Crystal, Method, Remark, Result
CO substituting for Te in freestanding monolayer 2H-MoTe2, DFT-HSE06, not checked against measurements, "formation energy when neutral (from graphite, O2 gas and solid Te) 0.58 eV"
substitutional C at the S site in a freestanding 2H-MoS2 monolayer under a tensile biaxial strain of 2%, DFT-HSE06, "a lower bound, as the guest's own compounds aren't counted; not checked against measurements", "formation energy when neutral (Mo-rich, with C from graphite) 2.51 eV; formation energy when neutral (S-rich, with C from graphite) 3.95 eV"
"Ti/2H-WS2 (adatom on a free-standing monolayer, εxx = εyy = +4%)", rev-vdW-DF2, not checked against measurements, formation energy when neutral (from hcp Ti) 1.98 eV
Al adsorbed on free-standing single-layer 2H-WSe2, rev-vdW-DF2, not checked against measurements, formation energy when neutral (from fcc Al) 2.25 eV